formula & space group & theory & result \\
\hline
MnCo2 & P-3m1 & r²SCAN & volumetric mass density 8.08 g/cm3; decomposition energy ΔE_d (compound minus competing phases) 108 meV per atom; cohesive energy E_c 4.27 eV atom⁻¹; electronic DOS g(E_F) 0.59 per eV per atom \\
Ag2CuVTe4 & P-42m & r2SCAN+rVV10 & volumetric mass density 6.00 g/cm3; decomposition energy ΔE_d (compound minus competing phases) 63 meV per atom; cohesive energy E_c 3.37 eV atom⁻¹ \\
Rb2LiAlF6 & Fm-3m & r²SCAN & volumetric mass density 4.02 g/cm3; decomposition energy ΔE_d (compound minus competing phases) 20 meV per atom; cohesive energy E_c 4.64 eV atom⁻¹ \\
potassium calcium carbonate fluoride (KCa(CO3)F) & P-6m2 & r²SCAN & volumetric mass density 2.64 g/cm3; decomposition energy ΔE_d (compound minus competing phases) 0 meV per atom; cohesive energy E_c 5.47 eV atom⁻¹ \\
Al5As2PSe3 & Pmm2 & r²SCAN & volumetric mass density 3.54 g/cm3; decomposition energy ΔE_d (compound minus competing phases) 6 meV per atom; cohesive energy E_c 3.97 eV atom⁻¹ \\
PrCuAl3 & I4mm & r²SCAN & volumetric mass density 4.96 g/cm3; decomposition energy ΔE_d (compound minus competing phases) -28 meV per atom; electronic DOS g(E_F) 0.25 per eV per atom \\
Sn5Se6 & C2/m & r²SCAN & volumetric mass density 5.83 g/cm3; decomposition energy ΔE_d (compound minus competing phases) 47 meV per atom; cohesive energy E_c 3.26 eV atom⁻¹; electronic DOS g(E_F) 0.35 per eV per atom \\
Zr2Ge & I4/mcm & r²SCAN & volumetric mass density 7.05 g/cm3; decomposition energy ΔE_d (compound minus competing phases) -25 meV per atom; cohesive energy E_c 5.89 eV atom⁻¹; electronic DOS g(E_F) 0.46 per eV per atom \\